Si(100)-(2×1), with one H on each dimer atom, carrying the product of Si-H* + MoO2Cl2 → Si-MoO2Cl* + HCl (with one of its O inserted into a bond of the surface), reaction MoOCl(μ-O)* + H2 → MoHCl(OH)(μ-O)*, 1.18 nm² supercell by r²SCAN+rVV10 (remark: not checked against measurements; a barrierless path may exist; a spin crossing wasn't calculated; its electronic state is in doubt; the path was followed in a higher electronic state; the precursor's own reaction is doubtful) → reaction barrier from the adsorbed state 1.11 eV, largest step barrier relative to a minimum on the path 1.77 eV
amorphous Si₃N₄ functionalized with fluorine at 4.3 atoms/nm² and NH at 4.3 groups/nm², reaction Ru(dmbd)(CO)3 → Ru(dmbd)(CO)2* + CO (Ru(dmbd)(CO)3 = tricarbonyl(2,3-dimethylbutadiene)ruthenium), 1.16 nm² supercell by HSE06-D3(BJ)//r²SCAN+rVV10 (remark: r2SCAN+rVV10 missed its lab check on barriers; a higher saddle may lie on the way; an unconfirmed saddle; its edge-sharing tetrahedra may be unusually reactive; one patch of a glass that a learned potential made; the slab has a lower form) → reaction barrier from the adsorbed state 1.77 eV, transition-state energy relative to the separated reactants 0.86 eV